DFT results

MgPtIn (space group I4mm), (100) surface, 15.6 Å film; LDA; density of states within about 0.2 eV of the Fermi energy: 0.277 states/eV per atom
Ga8BiSe7 (space group Aem2), far pair; HSE06+D3(BJ); calculated energy gap between occupied and unoccupied states: 0.000 eV
Hf2NiSi2 (space group P4/mbm), Vac_Ni×, 30-atom cell, μ_i = μ_i(pure element); r2SCAN; ΔE_f: 2.85 eV
Hf2TaS2Se4 (space group P3m1), neutral Se-on-S antisite (next to 3 Ta), 36-atom cell, from the pure elements; rVV10; ΔE_f: 0.49 eV
CuPt-ordered InGaSb2 (space group R3m), (11-20) surface, 6.7 Å film; r2SCAN; EA: 4.52 eV
HfSr2Te4 (space group Pbam); HSE06; unit-cell parameter a: 8.237 Å; cell length b: 13.40 Å; c lattice constant: 4.439 Å; mass density: 5.856 g cm⁻³; mean nearest-neighbor separation: 2.996 Å; shortest interatomic distance: 2.851 Å
TiCoNi4Al4 (space group Cm); PBEsol; bulk modulus: 178 GPa
NbRh5 (space group Cmmm); PBEsol; density of states within about 0.2 eV of the Fermi energy: 0.805 states/eV per atom; G_H: 157.2 GPa; E_VRH: 397.5 GPa; Poisson's ratio (Hill): 0.265; speed of sound (longitudinal, polycrystalline): 6.399 km/s; polycrystalline transverse sound velocity: 3.621 km/s
PuIr2 (space group Fd-3m), neutral Pu vacancy, 24-atom cell; PBEsol; density of states within about 0.4 eV of the Fermi energy: 2.058 states/eV per atom; spin polarization ratio near the Fermi energy: 73.30 %; total magnetization of the cell: 31.67 μ_B; highest spin magnetic moment among all atomic sites: 4.684 μ_B
ZrNiSi (space group P4/nmm), Pt substituting for Ni, 1 in 8; MACE-MPA-0 (machine-learned potential); substitution energy E_sub: -0.34 eV
LaIrAl2 (space group R3m), (11-20) surface, 10.9 Å film; HSE06; electron work function: 3.82 eV
Fe3Ge (space group Pm-3m), Mg_Fe, on 1 of 24 sublattice sites; PBEsol; substitution energy E_sub: 0.87 eV
AsSe2 (space group C2/m), Sb_Se (site 3 of 4), on 1 of 24 sublattice sites; HSE06+D3(BJ); calculated largest eigenvalue gap in the neighborhood of the Fermi level: 0.784 eV; calculated energy gap between occupied and unoccupied states: 0.000 eV
FO3SeY (space group P21/c), P_O (3-fold site), on 1 of 12 sublattice sites; r2SCAN; substitution energy E_sub: 5.41 eV
Cd3Hg2Te6Zn (space group P1), Zn_Cd× (site 2 of 3), 36-atom cell, μ_i = μ_i(pure element); PBEsol; ΔE_f: 0.00 eV
Sr2Ir4SnSb3 (space group P-4m2); r2SCAN; density of states within about 0.4 eV of the Fermi energy: 0.516 states/eV per atom
Hf3ZrS2Se6 (space group P3m1), neutral Se vacancy (site 6 of 6), 36-atom cell, from the pure elements; PBEsol (remark: doubtful: it includes the strain energy of another functional's geometry); ΔE_f: 2.83 eV
Mg2TaPd9 (space group P4/mmm), Cd substituting for Mg, 1 in 8; PBEsol; density of states within about 0.4 eV of the Fermi energy: 0.710 states/eV per atom
Fr2I6Th(0001) surface (space group P-3m1), 13.7 Å thin film; r2SCAN; surface energy σ: 0.04 J/m²
α-Sn (space group Fd-3m), Na substituting for Sn, 1 in 32; TM; density of states within about 0.4 eV of the Fermi energy: 0.238 states/eV per atom
Ga4La3 (space group Immm); r2SCAN; θ_D from elastic constants: 261.0 K
B2BaMgO5 (space group C2), Rb_Ba, on 1 of 6 sublattice sites; r2SCAN; unit-cell parameter a: 6.475 Å; cell length b: 9.258 Å; c lattice constant: 4.013 Å; average distance from the dopant site to its 10 nearest neighbors: 3.040 Å; ΔV_atom/V_atom: 1.024 %
PTeY2 (space group R3m), S_P, x_S = 25%; optB88-vdW; density of states within about 0.4 eV of the Fermi energy: 0.422 states/eV per atom
Au3C6KN6Ni (space group P312), Vac_C×, 34-atom supercell; PBEsol; calculated largest eigenvalue gap in the neighborhood of the Fermi level: 0.573 eV; calculated energy gap between occupied and unoccupied states: 0.573 eV